wurtzite magnesium oxide by GGA-PBEsol => calculated smallest direct gap 3.368 eV; vs experiment: MgO (Fm-3m): band gap 7.77 eV
sinoite (disilicon dinitride oxide), biaxially strained by -1.6% in the (001) plane by r²SCAN => calculated smallest direct gap 5.883 eV